First-principles data

* Y4PdAl [F-43m, No. 216]: DFT-r2SCAN resistivity rise at 300 K 0.35 % per K, resistivity at 77 K 46 μΩ cm, resistivity of 8nm wire along best of three axes at 300 K 270 μΩ cm, current weighted mean free path at 300 K 1.8 nm, Drude lifetime at 300 K 8.3 fs, electronic thermal conductivity by Wiedemann Franz at 300 K 3.1 W/(m K)
* trigonal BaSi2 [P-3m1]: DFT-r2SCAN resistivity rise at 300 K 0.39 % per K, resistivity at 77 K 4.0 μΩ cm, resistivity of 8nm wire along best of three axes at 300 K 58 μΩ cm, current weighted mean free path at 300 K 9.3 nm, Drude lifetime at 300 K 13 fs, electronic thermal conductivity by Wiedemann Franz at 300 K 23 W/(m K)
* Y3AlN [Pm-3m, No. 221]: DFT-r2SCAN resistivity rise at 300 K 0.38 % per K, resistivity at 77 K 3.4 μΩ cm, resistivity of 8nm wire along best of three axes at 300 K 58 μΩ cm, current weighted mean free path at 300 K 9.2 nm, Drude lifetime at 300 K 19 fs, electronic thermal conductivity by Wiedemann Franz at 300 K 29 W/(m K)
* SrAu2Al5 [Immm, No. 71]: PBEsol+SOC resistivity rise at 300 K 0.37 % per K, resistivity at 77 K 2.9 μΩ cm, resistivity of 8nm wire along best of three axes at 300 K 31 μΩ cm, current weighted mean free path at 300 K 10 nm, Drude lifetime at 300 K 12 fs, electronic thermal conductivity by Wiedemann Franz at 300 K 38 W/(m K)